Simulation summary

Co2 Pt1 (Cmcm) | r²SCAN+rVV10 | DOS within ~0.2 eV of E_F: 0.574 states/eV per atom | spin polarization near the Fermi level: -54.90 % | largest on-site spin moment: 2.020 μB | orbital contribution to the magnetic moment of the most magnetic element: 0.048 μB
Al5 Ni1 Ta1 Ti1 (P4/mmm) | r²SCAN | polycrystalline shear wave velocity: 3.801 km/s | Debye temperature derived from elastic moduli: 507.6 K
Al3 Co1 Ni2 Ru2 (R3m), uniaxial ε_[11̄00] = +3%, ε_⊥ = 0 | r²SCAN | total magnetic moment per atom: 0.36 μB/atom
La4 Se3 Sn1 (I4/mmm), uniaxial ε_[110] = -2.25%, ε_⊥ = 0 | r²SCAN | mean nearest-neighbour distance: 3.079 Å | minimum first-shell distance around La: 3.069 Å | maximum distance from La to its first-shell neighbors: 3.171 Å
RaSrSTe (Cm) | HSE | E_f: -2.01 eV atom⁻¹
ordered Ta₄CoAl₀.₅Ga₀.₅ (P422), (001)-plane biaxial strain: -1% | HISS | cell volume per atom: 15.9 Å3/atom
VMn2GaO6 (R3) | HSE | largest on-site spin moment: 4.262 μB
Ga3 Nb2 Ti1 (Cmmm) | HSE | E_f: -0.43 eV atom⁻¹